Simulation summary

According to scalar-relativistic LDA, a neutral Na atom interacting with a neutral Al atom in vacuum (lowest electronic state found, relative to the separate atoms) (remark: not checked against measurements) has a pair interaction energy at an interatomic distance of 0.35 Å of 957.2 eV, a pair interaction energy at an interatomic distance of 0.4 Å of 685.2 eV, a pair interaction energy at an interatomic distance of 0.45 Å of 509.7 eV, a pair interaction energy at an interatomic distance of 0.5 Å of 393.7 eV, a pair interaction energy at an interatomic distance of 0.6 Å of 257.5 eV and a pair interaction energy at an interatomic distance of 0.7 Å of 155.3 eV. At the PBEsol on r2SCAN+rVV10 geometries level, a SrO/BaO superlattice (rock salt, (001) orientation) (2 and 2 cation planes in turn, stress-free, space group P4/nmm, pseudocubic axes a ≤ b) (remark: not checked against measurements) shows a mean Born dynamical charge of oxygen in the a direction of -2.63 e, a mean O BEC along b of -2.63 e and a ⟨Z*_cc⟩ of O of -2.56 e.